Computed values

At the HSE06+D3(BJ) level, Ta₃W₃S₆SbTe₅ [Cm, no. 8] (well-separated dopants) (remark: doubtful: it includes the strain energy of another functional's geometry) shows a defect–defect interaction energy (negative if attractive) of 0.455 eV.

At the GFN1-xTB (tight binding) level, Ni₁₁AsSi₄ [P4/mmm, no. 123] (middle one of the dopant pairs) shows a defect–defect interaction energy (negative if attractive) of -0.040 eV.

At the HSE06+D3(BJ) level, gallium rhodium selenide (Ga₈RhSe₇) [C2/m, no. 12] (near configuration) (remark: doubtful: it includes the strain energy of another functional's geometry) shows a defect–defect interaction energy (negative if attractive) of -1.498 eV.

At the HSE06 level, GaAl5GeBN8 [P1] (close pair) (remark: doubtful: it includes the strain energy of another functional's geometry) shows a defect–defect interaction energy (negative if attractive) of -1.250 eV.

According to GFN1-xTB (tight binding), titanium aluminum sulfide (Ti₈AlS₉) [R3m, no. 160] (near configuration) (remark: doubtful: it includes the strain energy of another functional's geometry) has a defect–defect interaction energy (negative if attractive) of 0.975 eV.

According to r2SCAN, HfMo11Ge4 [C2] (middle pair) (remark: doubtful) has a defect–defect interaction energy (negative if attractive) of 0.200 eV.

According to LDA, Sb₁₂Se₂Te₂₁ [P1, no. 1] (near configuration) (remark: doubtful: it includes the strain energy of another functional's geometry) has a defect–defect interaction energy (negative if attractive) of -0.468 eV.

At the LDA level, NaCd7O8 [Fmmm] (close pair) (remark: doubtful: it includes the strain energy of another functional's geometry) shows a defect–defect interaction energy (negative if attractive) of 0.121 eV.

According to PBEsol, Mg₆La₃Zn₃AsP₈ [P31m, no. 157] (near configuration) (remark: doubtful: the cell, or its vacuum, may be too small for this result) has a defect–defect interaction energy (negative if attractive) of 0.016 eV.

According to HSE06, Sn2Ge2BSi7 [P1] (middle pair) (remark: doubtful: it includes the strain energy of another functional's geometry) has a defect–defect interaction energy (negative if attractive) of 0.216 eV.

According to PBEsol, Cd₅InHg₂Zn₄S₁₂ [P3m1, no. 156] (middle one of the dopant pairs) (remark: doubtful: the reference from which the result counts may be unsound) has a defect–defect interaction energy (negative if attractive) of 0.084 eV.

At the r2SCAN level, Rb₃K₃Pd₃SiC₅ [P31m, no. 157] (near configuration) shows a defect–defect interaction energy (negative if attractive) of -0.745 eV.

According to LDA, Ta₂Mo₂SSe₆I [Pm, no. 6] (near configuration) (remark: doubtful: it includes the strain energy of another functional's geometry) has a defect–defect interaction energy (negative if attractive) of 0.198 eV.

According to PBEsol, Cd₉Se₃Te₅S [P31m, no. 157] (near configuration) has a defect–defect interaction energy (negative if attractive) of 0.111 eV.

At the PET-OMat-S (machine-learned potential) level, Mg2Cd4Zn2PTe7 [Cm] (far pair) shows a defect–defect interaction energy (negative if attractive) of 0.715 eV.

According to BEEF-vdW, Fe2Co19Pd9 [P321] (far pair) (remark: doubtful: it includes the strain energy of another functional's geometry) has a defect–defect interaction energy (negative if attractive) of 0.029 eV.

According to SG4, Zr₇SnNb₂C₄N₆ [Cm, no. 8] (middle one of the dopant pairs) (remark: doubtful: it includes the strain energy of another functional's geometry) has a defect–defect interaction energy (negative if attractive) of -0.135 eV.

According to r2SCAN, LaPd4Zn7Ga [Cm] (close pair) (remark: doubtful: the cell's symmetry or starting geometry may have kept it from a lower structure) has a defect–defect interaction energy (negative if attractive) of -0.051 eV.

At the HSE06 level, In6GaSnP6 [R3] (far pair) (remark: doubtful: it includes the strain energy of another functional's geometry) shows a defect–defect interaction energy (negative if attractive) of -0.465 eV.

According to rVV10, Ge₇SbSSe₆Te [P1, no. 1] (well-separated dopants) (remark: doubtful: the reference from which the result counts may be unsound) has a defect–defect interaction energy (negative if attractive) of -0.051 eV.

At the MACE-MPA-0 (machine-learned potential) level, intermetallic Pd₁₃Pt₂Au₁₈ [P1, no. 1] (near configuration) shows a defect–defect interaction energy (negative if attractive) of 0.066 eV.

According to LDA, Hg13Bi2Se9Te6 [P1] (close pair) (remark: doubtful: it includes the strain energy of another functional's geometry) has a defect–defect interaction energy (negative if attractive) of -0.661 eV.

At the PET-OMat-S+D3(BJ) (machine-learned potential) level, indium iron selenide (In₇FeSe₈) [Pm, no. 6] (middle one of the dopant pairs) shows a defect–defect interaction energy (negative if attractive) of 0.095 eV.

At the PET-OMat-S (machine-learned potential) level, AgAu5Zn3Ga6 [P31m] (middle pair) (remark: doubtful: the cell, or its vacuum, may be too small for this result) shows a defect–defect interaction energy (negative if attractive) of -0.049 eV.